compound & symmetry & case & theory & enthalpy of formation [eV per atom] & observed \\
\hline
Y$_2$ZrO$_5$ & Pnma & - & HSEsol & -3.77 & - \\
DyOF & R$\bar{3}$m & - & r2SCANh & -4.29 & - \\
RuNbO$_4$ & C2/m & no spin & r²SCAN & -2.03 & - \\
KNi$_3$S$_3$ & P6$_3$/m & - & r2SCAN+rVV10 & -0.70 & - \\
CeMn2Si2 & I4/mmm & - & r²SCAN & -0.61 & - \\
ZrTi$_3$N$_3$ & R3m & - & r²SCAN & -1.67 & - \\
rhombohedral perovskite PrAlO$_3$ & - & - & r²SCAN & -3.56 & - \\
YHf3N4 & Cmmm & - & r²SCAN & -1.91 & - \\
CaAsP$_2$ & P$\bar{1}$ & - & HSE06 & -0.64 & - \\
MoPt4 & Immm & - & r²SCAN & -0.24 & - \\
Rh3P2 & P-4m2 & - & LDA & -0.75 & - \\
GaSbTe & Pnma & - & r2SCAN+rVV10 & -0.26 & - \\
Ga4Al2O9 & C2/m & - & r²SCAN & -2.49 & - \\
K$_2$ThTe$_3$ & C2/m & - & HSE06 & -1.43 & - \\
Rb$_2$Cd$_3$O$_4$ & Cm & - & r²SCAN & -1.21 & - \\
Mn3GaVSe8 & R3m & - & r²SCAN & -0.75 & - \\
Ca2PF & Pmmn & - & r²SCAN & -2.41 & - \\
YRh$_2$Zn$_3$ & P6/mmm & - & r²SCAN & -0.59 & - \\
Bi$_{12}$GeO$_{20}$ & I23 & - & r²SCAN & -1.36 & - \\
ZnSiAsP & I2$_1$2$_1$2$_1$ & - & r²SCAN & -0.33 & - \\
Nb$_2$Ru$_6$B & Fm$\bar{3}$m & - & r2SCAN+rVV10 & -0.32 & - \\
La$_2$Ru$_2$Si$_2$C & C2/m & - & PBEsol & -0.72 & - \\
Ta$_3$Nb$_3$Sn$_2$ & R32 & - & r²SCAN & -0.15 & - \\
TbCrGeO$_5$ & Pbam & - & r2SCAN+U & -2.79 & - \\
TlGa(SO$_4$)$_2$ & P321 & - & r2SCAN+U & -1.63 & - \\
Ba$_3$CoNb$_2$O$_9$ & P$\bar{3}$m1 & - & r²SCAN & -2.97 & - \\
Y$_5$Au$_2$ & C2/c & - & r²SCAN & -0.58 & - \\
ScPd$_3$Sn & Cmcm & - & r²SCAN & -0.81 & - \\
Mo3Al2C & P4132 & - & r²SCAN & -0.21 & - \\
Li2SnTeO6 & Pnn2 & - & HSE06 & -1.61 & - \\
A15 Mo$_3$Si & - & - & r²SCAN & -0.33 & formation enthalpy = -113 kJ/mol \\
CdZn3Te4 & I-42m & - & r²SCAN & -0.56 & - \\